First-principles data

* uncovered (110) face of tungsten, surface W atom (bonded to H and 10 W; level with the adsorbate-free surface's top heavy atom; one of 2 alike) beside reacted Hf(NMe2)4 (split into C8H23HfN4 (on W) and H (on W)), surface concentration Γ = 0.88 nm⁻²: r²SCAN ΔSCF on r²SCAN+rVV10 geometries (remark: its lab check passed, but had no case like this; other products may be lower) core-level W 4f7/2 binding energy (from the Fermi level, calibrated to one measured line) 31.16 eV, core-level W 4f7/2 binding-energy shift (relative to the substrate's own line) -0.23 eV, initial-state part of the W 4f7/2 shift (relative to the substrate's own line) -0.13 eV, final-state (screening) part of the W 4f7/2 shift (relative to the substrate's own line) -0.10 eV